Computed values

non-crystalline In-Zn oxide of metal composition In:Zn = 2:1, nearest metal to an H on metal at an O vacancy holding one H (charge -1; with two electrons trapped on metals) by LAK ΔSCF on r²SCAN geometries (remark: not checked against measurements; a learned potential made the glass; without the cell's charged background, about 0.2 eV higher per unit of positive charge; most sites may ionize in a larger cell; some sites aren't minima in HSE06; some sites include a lasting rearrangement of the glass; most sites are probably less stable than at charge +1) => average In 3d chemical shift at 12 indium sites from the mean indium binding energy in the defect-free film 0.00 eV, lowest In 3d binding energy shift among 12 In sites with respect to the In average in the defect-free film -0.25 eV, E_b(In 3d, highest of 12 In sites) − E_b(In 3d, defect-free film mean) 0.34 eV, mean core-level binding-energy shift ΔE_B of In 3d (7 sites bonded to 4 O and 1 H, zero at the In average of the defect-free film) 0.04 eV, mean core-level binding-energy shift ΔE_B of In 3d (4 sites bonded to 5 O and 1 H, zero at the In average of the defect-free film) -0.02 eV, average Zn 2p chemical shift at 8 zinc sites from the mean zinc binding energy in the defect-free film 0.21 eV